{"compound": "free pair of neutral nitrogen and zinc atoms", "system": "lowest-energy state found, zero impact parameter, as a function of c.m. collision energy", "method": "scalar-relativistic PBE0", "remark": "not checked against measurements", "apsis of the collision at 1000 eV [Å]": 0.3755, "apsis of the collision at 3000 eV [Å]": 0.2321}
{"compound": "Si–Ge bond cleavage by aqueous HF₂⁻ in Si(OSiH₃)₃-GeH₃ (a cluster model of SiGe beneath its native oxide)", "system": "3 additional explicit water molecules, 1 M etchant, associative mechanism", "method": "ωB97M-V/SMD//B3LYP-D4", "remark": "this method missed its lab check", "Gibbs free energy of the reactant complex relative to the separated reactants at 25 °C [kJ/mol]": 36.6, "ΔG‡(TS1) vs. separated reactants (Si–F formation, 25 °C) [kJ/mol]": 43.9, "ΔG of the first intermediate (adduct) vs. separated reactants at 25 °C [kJ/mol]": 33.0, "Gibbs free energy of TS2 (Si–Ge bond cleavage) relative to the separated reactants at 25 °C [kJ/mol]": 59.4, "second-intermediate free energy referenced to the free reactants (bond broken, entering group bonded to the centre, 25 °C) [kJ/mol]": 23.6, "Gibbs energy ΔG of transition state 3 (involving 2 hydrogen transfers) at 25 °C referenced to the reactants at infinite separation [kJ/mol]": 33.7}
{"compound": "O-site N dopant in a-Ga₂O₃", "system": "at an O site with original Ga–O bond lengths of 1.84, 1.84 and 1.91 Å", "method": "HSE06", "remark": "a learned potential made the glass; not checked against measurements, and a related check on crystals missed; the RPA puts such levels lower in energy; one site in one model; may include the glass's own relaxation", "trap depth E_c − E_t (-1/+1) [eV]": 1.99}
{"compound": "Ir", "space_group": "Fm3̄m", "system": "[100] tensile deformation with full transverse and shear relaxation", "method": "r²SCAN", "remark": "not checked against measurements; approximate; only a few wavevectors were tested", "critical true stress σ_c (phonon instability occurs first) [GPa]": 41.2, "tensile engineering strain at first instability [%]": 10.9}
{"compound": "gas-phase reaction Zr(vinyl)(NMe2)3 → Zr(NMe2)3 + vinyl", "method": "a collision-limit estimate on CCSD(T)//PBE0-D3(BJ)", "remark": "not checked against measurements", "upper bound on log10(k∞/s⁻¹) at 200 °C": -19.6, "upper bound on log10(k∞/s⁻¹) at 300 °C": -12.9, "upper bound on log10(k∞/s⁻¹) at 400 °C": -8.2}
{"compound": "Al-N bond-breaking step in wet etching of AlN (modeled by the Al(OH)₂(H₂O)-NHAl(OH)₂(H₂O) cluster) by liquid water", "system": "hydrolysis in pure water, 3 additional explicit water molecules", "method": "PBE0-D3(BJ)/SMD//B3LYP-D4", "remark": "this method missed its lab check; the change with temperature is unreliable; the metal has fewer neighbors than in many solids, so may react far more easily than its film; the metal may hold too few waters; ωB97M-V's barriers on metals are below measured ones; forms with a further bridge, which can be much lower, were left out", "log₁₀(k_TST/s⁻¹) per bond (pure H₂O, 80 °C)": 4.2, "log₁₀(k_TST/s⁻¹) per bond (pure H₂O, 160 °C)": 4.3}
{"compound": "the gas-phase dissociation SiH3(iBu) → SiH3 + iBu", "method": "B2GP-PLYP-D3(BJ)//ωB97X-D3(BJ)", "remark": "not checked against measurements", "bond dissociation energy (BDE) at 0 K [eV]": 3.55}
{"compound": "gas-phase reaction Zr(iPr)4 → ZrH(iPr)3 + propene", "method": "ωB97M-V", "remark": "not checked against measurements; the saddle lies below the separated products", "enthalpy of activation at 298 K (one step) [kJ/mol]": 97.2, "ΔG‡ (298 K, 1 bar), one step [kJ/mol]": 110, "ΔG‡ (500 K, 1 bar), one step [kJ/mol]": 115, "ΔG‡ (700 K, 1 bar), one step [kJ/mol]": 119, "activation entropy ΔS‡ at T = 298 K and p = 1 bar for a single step [J/(mol K)]": -42}
{"compound": "the aqueous cleavage of the Ge-Ge bond of GeF3-GeH3 (a cluster model of germanium) by HF2⁻", "system": "3 further explicit waters, etchant at 1 mol/L, associative path", "method": "r²SCAN-D4/SMD//B3LYP-D4", "remark": "this method missed its lab check", "Gibbs free energy of the reactant complex relative to the separated reactants at 25 °C [kJ/mol]": 27.2, "ΔG of the first intermediate (adduct) vs. separated reactants at 25 °C [kJ/mol]": -9.9, "Gibbs free energy of TS2 (Ge–F bond formation with H transfer) relative to the separated reactants at 25 °C [kJ/mol]": -1.1, "Gibbs free energy of the second intermediate (adduct) relative to the separated reactants at 25 °C [kJ/mol]": -5.6, "Gibbs energy of the third transition state relative to the separated reactants (Ge-Ge breaks, 25 °C) [kJ/mol]": 107.2, "Gibbs free energy of intermediate 3 (bond cleaved, new group on the central atom) relative to the separated reactants at 25 °C [kJ/mol]": 94.5}
{"compound": "Gd:ZrO₂ in the antipolar Pbca phase, 6.25 cation% Gd, with compensating V_O on 1.56% of O sites", "system": "on a (111) polar-phase template at +1% epitaxial strain, in its own energetically favored orientation, one Zr₃₀Gd₂O₆₃ quasirandom configuration", "method": "LDA", "remark": "not checked against measurements", "smallest pseudocubic lattice constant [Å]": 5.037, "intermediate edge length of the pseudocubic cell [Å]": 5.084, "longest pseudocubic axis [Å]": 5.236}
{"compound": "Rh(CH₂CHCH₂)₃ + N₂H₄ → Rh(CH₂CHCH₂)₂(NH₂NH) + CH₃CHCH₂ (gas-phase protonolysis)", "method": "PW6B95-D3(BJ)//ωB97X-D3(BJ)", "remark": "the same calculation in ωB97M-V missed its lab check on transition metals' reaction enthalpies", "ΔH_rxn at 298 K [kJ/mol]": 19.0}
{"compound": "Al(CH₃CH(CH₂)CH₃)2Cl adsorbed on the Al/Co-terminated CoAl(110) surface", "method": "detailed balance with unit sticking on r²SCAN+rVV10//rev-vdW-DF2", "remark": "the same calculation in rev-vdW-DF2 missed its lab check on binding energies; some starts fell apart, so it may be short-lived; the slab's lower magnetic state isn't used", "lg(k_des/s⁻¹) at T = 200 °C": -5.9, "lg(k_des/s⁻¹) at T = 300 °C": -1.6, "lg(k_des/s⁻¹) at T = 400 °C": 1.4}
{"compound": "Hf₃Al₃C₅", "space_group": "P6₃/mmc", "system": "structure optimized with r2SCAN", "method": "PBEsol + Boltzmann transport with a constant mean free path", "remark": "the same calculation in r2SCAN missed its lab check; so anisotropic that a polycrystal's value can lie far from the mean; numerically unsure, as it hardly conducts in one direction", "1/(e·abs(mean R_H)) at 295 K [×10²² cm⁻³]": 1.29}
{"compound": "gaseous YCl2⁻", "system": "singlet, anion of: yttrium dichloride", "method": "ωB97X-D3(BJ)", "central atom–ligand distance d(Y–Cl) [Å]": 2.505, "Cl–Y–Cl valence angle [degrees]": 178}
{"compound": "amorphous 2:1:2 indium-gallium-zinc oxide", "system": "O atom (bonded to 2 In and 2 Zn; 3.11 Å from the defect) at an O vacancy (charge 0; the missing O was bonded to 2 In and 2 Zn; nearest metals Zn at 1.8 Å, In at 1.9 Å, Zn at 2.2 Å, In at 2.5 Å and In at 2.9 Å)", "method": "r²SCAN", "remark": "such values missed their lab check; a learned potential made the glass; it may ionize in a larger cell", "electric quadrupole coupling constant C_Q of the O-17 nucleus [MHz]": -2.26, "electric-field-gradient (EFG) asymmetry η": 0.88}
{"compound": "α-cristobalite SiO2(101) with 4.9 Si-H per nm²", "system": "reaction SiMe3(NMe2) → SiMe3* + NMe2* (opening one of the surface's Si-O bonds; SiMe3(NMe2) = (dimethylamino)trimethylsilane), 1.63 nm² cell, gas at 10 Pa", "method": "transition-state theory on r²SCAN+rVV10", "remark": "this method missed its lab check on sticking probabilities; with estimated vibrations", "log₁₀ of the Arrhenius prefactor for the surface reaction starting from the adsorbed state, in s⁻¹, at 250 °C": 10.1, "decadic logarithm of the rate coefficient in s⁻¹ for reaction out of the adsorbed state at 250 °C": -7.4}
{"compound": "[FeF₄(H₂O)₂]²⁻(aq)", "system": "octahedral, S = 2", "method": "B3LYP-D4/C-PCM with 12 explicit outer waters", "remark": "a structure keeps a stray imaginary mode", "average Fe–F bond length [Å]": 2.089, "average Fe–O_w bond distance [Å]": 2.236, "n_HB donated to outer-shell waters": 4, "number of H-bonds accepted by the solute from the outer waters": 9}
{"compound": "amorphous In-Ga-Zn oxide (In:Ga:Zn = 2:2:1)", "system": "O atom (bonded to 3 In and 1 Zn; 3.82 Å from the defect) at interstitial H (charge -1; as a hydroxyl; nearest metals Ga at 2.4 Å, Zn at 2.6 Å, Zn at 2.6 Å, In at 2.8 Å and Ga at 2.9 Å)", "method": "LAK on r²SCAN geometries", "remark": "such values missed their lab check; a learned potential made the glass; it may ionize in a larger cell; metals trap two of the electrons, and in HSE06 such forms are almost never as stable as charge +1", "electric quadrupole coupling constant C_Q of the O-17 nucleus [MHz]": 2.57}
{"compound": "aqueous cleavage of the Al-N bond of [Al(OH)3-NH2]⁻ (a cluster model of AlN in an alkali) by acid hydrolysis with H3O⁺", "system": "3 additional explicit water molecules, 1 M etchant, hydrolysis", "method": "ωB97M-V/SMD//B3LYP-D4", "remark": "this method missed its lab check; includes the metal's uptake of water; the metal may hold too few waters", "Gibbs free energy of the reactant complex relative to the separated reactants at 25 °C [kJ/mol]": -105.7, "Gibbs free energy of activation for Al–N bond cleavage at 25 °C relative to the separated reactants [kJ/mol]": -76.6, "product-complex free energy at 25 °C, referenced to the free reactants [kJ/mol]": -119.6}
{"compound": "short-circuited Pt(111)/wurtzite Al₀.₆₇Sc₀.₃₃N(0001)/Pt(111) capacitor", "system": "8 cation planes thick, ordered alloy with zigzag chains of the rarer cation, fcc Pt strained to fit the film, abrupt single-domain model, with 2/3 N added for each outermost cation at its top interface", "method": "TASK on r²SCAN+rVV10 geometries", "remark": "not checked against measurements; an electrode reconstructed; such voltages were far off in lab checks, mostly with the wrong sign", "V_bi at D = 0 (top electron barrier minus bottom) [V]": 0.31}
{"compound": "TaN", "space_group": "P6̄m2", "system": "Si diffusing by the vacancy mechanism, on the Ta sublattice, in a pair with one Ta vacancy", "method": "r²SCAN", "remark": "this method missed its lab check; a structure wasn't relaxed in its final electronic state", "activation energy for diffusion with a frozen-in vacancy concentration [eV]": 2.57}
{"compound": "SiMe3(OMe) adsorbed on amorphous Al2O3 with 7.2 OH per nm²", "system": "coverage 0.90 per nm², intact", "method": "r²SCAN+rVV10", "remark": "one small patch, and a learned potential made the glass; the surface is metastable, as it has a lower form", "deformation energy of the substrate [eV]": 0.55, "molecular deformation energy on adsorption [eV]": 0.23, "interaction energy between the deformed adsorbate and the deformed surface [eV]": -1.97, "non-local van der Waals contribution to the adsorption energy [eV]": -0.42}
{"compound": "InGaZnO₄ in the amorphous state", "system": "Zn atom (bonded to 5 O; to 4 O without the defect; 3.09 Å from the defect) at interstitial H (charge -1; as a hydroxyl; nearest metals Ga at 2.5 Å, Ga at 2.5 Å, Ga at 2.8 Å, Ga at 2.9 Å and In at 3.0 Å)", "method": "LAK on r²SCAN geometries", "remark": "such values missed their lab check; a learned potential made the glass; metals trap two of the electrons, and in HSE06 such forms are almost never as stable as charge +1; includes a lasting rearrangement of the glass", "nuclear quadrupole coupling constant C_Q of ⁶⁷Zn [MHz]": 16.9}
{"compound": "Ta(NtBu)(NEt2)3 adsorbed on hydroxylated monoclinic HfO2(-111), with 2.3 terminal OH, 2.3 bridging OH and 2.3 H2O per nm²", "system": "coverage 0.57 per nm², intact", "method": "RPBE-D3//r²SCAN+rVV10", "remark": "not checked against measurements", "adsorption energy (negative if bound) [eV]": -1.31}